Calculated properties

We ran DFT (PBEsol) on VAsH (Immm) (in the VAsF lattice) and found that its density of states within about 0.4 eV of the Fermi energy is 0.564 states/eV per atom, its spin polarization near EF is 4.01 % and its largest local spin magnetic moment μ_spin is 1.367 Bohr magnetons.